{"formula": "ordered W0.5Mo0.5Se2", "sg": "No. 187", "case": "P-6m2 ordering, 50% unlike pairs", "xc": "rev-vdW-DF2", "energy relative to the P-6m2 ordering with 0% unlike pairs [meV atom⁻¹]": -1.091}
{"formula": "AgAuK2S2", "sg": "No. 59", "xc": "HSE06 hybrid DFT", "remark": "doubtful: it includes the strain energy of another functional's geometry", "energy relative to the P-6m2 ordering with 0% unlike pairs [meV atom⁻¹]": -1.229}
{"formula": "ordered W0.5Mo0.5S2", "sg": "No. 187", "case": "P-6m2 ordering, 50% unlike pairs", "xc": "HSE06+D3", "energy relative to the P-6m2 ordering with 0% unlike pairs [meV atom⁻¹]": -2.529}